Calculated properties

Task: estimate the HSE06 result for a pair made of C substituting for O and Lu substituting for Hf in monoclinic HfO2 (space group P21/c) (remark: the host may rearrange around C_O–Lu_Hf(+5); C_O–Lu_Hf(+5) may not be converged).
Answer: metastable (5+/4+) level relative to the valence band maximum 2.84 eV and metastable (5+/4+) level's depth below the conduction band minimum 2.85 eV